Simulation summary

trigonal ordered Hf0.6Zr0.4S0.6Se1.4 (P3m1), Se_S^0 (site 3 of 3), pure-element reservoirs, 45-atom supercell
functional: r²SCAN+D3(BJ)
formation enthalpy: 0.49 eV

trigonal CdBrI (P3m1)
functional: HSE06@PBE
theoretical minimum vertical band gap: 3.039 eV

trigonal AlBNP (P3m1), B_P^0, 36-atom supercell, -1% in-plane biaxial strain, (0001)-oriented in the ordered crystal's frame
functional: PBE+D3
maximum site-projected spin moment: 0.015 Bohr magnetons

trigonal ordered CuAl0.5Ga0.5O2 (P-3m1), Cu_Al^0, 32 atoms per supercell
functional: PBE
average nearest-neighbor outward relaxation at the defect site: 0.093 Å
largest atomic shift in the host crystal: 0.095 Å

triclinic Co3Ni2Si10 (P-1), Mn_Ni, site fraction 1/4
functional: PBE
DOS within ~0.4 eV of E_F: 0.326 states/eV per atom

rhombohedral Ag2Ti3TeP6O24 (R3)
functional: MACE-MPA-0 (machine-learned potential)
Hill shear modulus: 40.06 GPa
Young's modulus (Voigt–Reuss–Hill average): 103.2 GPa
second-order elastic constant C11: 133.2 GPa
second-order elastic constant C12: 46.01 GPa
second-order elastic constant C13: 60.11 GPa
second-order elastic constant C33: 131.8 GPa

tetragonal CaMgF4 (I4_1md), Au_Ca, site fraction 1/4
functional: PBE
total spin moment per cell: 1 Bohr magnetons
maximum site-projected spin moment: 0.638 Bohr magnetons

triclinic Hf2CN (P-1)
functional: r²SCAN
lattice constant a: 3.244 Å
lattice parameter b: 5.613 Å
c-axis length: 5.616 Å

monoclinic Mo3S5Se (Cm)
functional: LDA
remark: doubtful
conduction-band effective mass: 0.59 mₑ

SnSi3 (P3m1)
functional: PET-OMat-S (machine-learned potential)
cell volume per atom: 23.9 Å³/atom

rhombohedral Mo3C2P (R32), V_Mo^0, pure-element reservoirs, 24-atom supercell
functional: PBE
formation enthalpy: 3.99 eV

monoclinic HfTi2Nb3C3N3 (Cm)
functional: MACE-MPA-0 (machine-learned potential)
formation energy from the elements: -1.13 eV atom⁻¹